Crystal	Theory	Remark	Result
amorphous Fe83P10C7	r2SCAN	a learned potential made the glass	mass density (ρ) 7.259 g/cc; average coordination number 12.07; avg. bond length 2.539 Å; formation energy per atom (E_form) 0.049 eV per atom
melt-quenched amorphous (Hf0.91Ti0.09)O2	r²SCAN+rVV10	a learned potential made the glass	mass density (ρ) 8.885 g/cc; Young's modulus 150.444 GPa; cation coordination number (mean) 6.273; avg. bond length 2.086 Å; formation energy per atom (E_form) -3.689 eV per atom
melt-quenched amorphous Zr23.9Si11.8O50.2N14.1	r²SCAN+rVV10	a learned potential made the glass	mass density (ρ) 4.60 g/cc
melt-quenched amorphous Ta-Ti-O (cation ratio Ta:Ti = 63:37)	r²SCAN+rVV10	a learned potential made the glass	mass density (ρ) 6.44 g/cc
a-Mo3W2	r2SCAN	a learned potential made the glass; some cells are partly ordered	mass density (ρ) 13.4 g/cc
melt-quenched amorphous Mg-doped HfO2 (11 cation % Mg)	r²SCAN+rVV10	a learned potential made the glass	mass density (ρ) 9.162 g/cc; Young's modulus 161.712 GPa; cation coordination number (mean) 6.378; avg. bond length 2.107 Å; formation energy per atom (E_form) -3.673 eV per atom
melt-quenched amorphous gallium-selenium (29 at.% Ga and 71 at.% Se)	r²SCAN+rVV10	a learned potential made the glass	mass density (ρ) 4.576 g/cc; Young's modulus 24.681 GPa; average coordination number 2.857; avg. bond length 2.422 Å; formation energy per atom (E_form) -0.392 eV per atom
melt-quenched amorphous In-Sn-W-O (cation ratio In:Sn:W = 45:40:15)	r²SCAN+rVV10	a learned potential made the glass	mass density (ρ) 6.78 g/cc
melt-quenched amorphous Si30.9Ba8.2Mg3.9O23.4N33.7	r²SCAN+rVV10	a learned potential made the glass	mass density (ρ) 3.470 g/cc; Young's modulus 107.654 GPa; cation coordination number (mean) 4.685; avg. bond length 2.098 Å; formation energy per atom (E_form) -1.897 eV per atom
melt-quenched amorphous Al24Mg21.3O49.8N4.9	r²SCAN+rVV10	a learned potential made the glass	mass density (ρ) 2.96 g/cc
melt-quenched amorphous Lu-Ta-O (cation ratio Lu:Ta = 50:50)	r²SCAN+rVV10	a learned potential made the glass	mass density (ρ) 8.58 g/cc
amorphous Si42Nb32Ge26 oxide	r²SCAN+rVV10	a learned potential made the glass; the cells have voids	mass density (ρ) 3.24 g/cc